When CrNi7 (P-6m2) is calculated with MS-B86bl, the electronic density of states near the Fermi level (within about 0.4 eV) is 1.338 states/eV per atom, the DOS spin polarization near EF is -22.82 % and the maximum atom-resolved spin moment is 2.382 Bohr magnetons.

When neutral V_Zn (site 2 of 3) in intermetallic Au₄Zn₃In (P4/mmm, no. 123) (32-atom host supercell, chemical potentials taken from the elemental phases) is calculated with HSE06 (remark: doubtful: it includes the strain energy of another functional's geometry), the E_f is 0.6 eV.

We ran HSE06 on a (001) slab of lanthanum nickel silicide La₂Ni₃Si₂ (C2/m, no. 12) (thickness t = 17.8 Å) (remark: doubtful: it includes the strain energy of another functional's geometry) and found that its surface formation energy is 1.3 J/m2.

When Ge_P (site 2 of 2) in ordered InP₀.₆As₀.₄ (C2/m, no. 12) (substituted fraction x = 1/9) is calculated with PBEsol, the energy of substitution is 0.6 eV.